Computed values

Compound; Case; Functional; Common logarithm of the rate constant of the back reaction in s⁻¹ per site, at 300 °C and unit coverages
CH3OH(ads) → CH2OH(ads) + H(ads) on Me-amd-precovered (2.4 nm⁻²) Ru(10-15); 1.69 nm² cell, Me-amd: N,N'-dimethylacetamidinate; harmonic transition-state theory on RPBE//rev-vdW-DF2; 6.6